Calculated properties

Calculations on HoVO4 (I41/amd) with PBE+D3 yield an energy of formation of -3.1 eV per atom.